β-Si3N4(0001) with 6.0 NH2 and 6.0 NH per nm², band of the rock of NH2 bonded to Si (7 modes per cell) at the reacting site before the step N-H* + MoCl5 → N-MoCl4* + HCl, 1.5 nm² cell / rev-vdW-DF2 (remark: not checked against measurements) / per-cell infrared absorption intensity for light polarized normal to the surface 4.8 km/mol